First-principles data

[DFT-LDA] Sc4FeRuPd2 (P4/mmm) (remark: doubtful: it includes the strain energy of another functional's geometry): formation energy referenced to the P4/mmm phases of Sc2RuPd and Sc2FePd = 5.936 meV/atom
[r2SCAN meta-GGA] Pd4RuFe3Sc8 (I4/mmm, #139): formation energy referenced to the P4/mmm phases of Sc2RuPd and Sc2FePd = 2.754 meV/atom